ordered Zr<sub>0.5</sub>Ti<sub>0.5</sub>Si [Pmn2<sub>1</sub>] by PBE -> distance from Si to its farthest first-shell neighbor 2.949 Å
Hf3SiO8 [Immm], -1.5% biaxial strain in the (100) plane by r2SCAN -> distance from Si to its farthest first-shell neighbor 1.881 Å, out-of-plane strain ε<sub>⊥</sub> for the (100) orientation 0.919 %
sinoite (Si<sub>2</sub>N<sub>2</sub>O), (001) in-plane biaxial strain of -0.5% by PBE -> distance from Si to its farthest first-shell neighbor 1.739 Å, out-of-plane strain ε<sub>⊥</sub> for the (001) orientation 0.128 %
WGeSiO<sub>6</sub> [P2], (001) in-plane biaxial strain of +1% by PBE -> distance from Si to its farthest first-shell neighbor 1.645 Å, out-of-plane strain ε<sub>⊥</sub> for the (001) orientation -0.751 %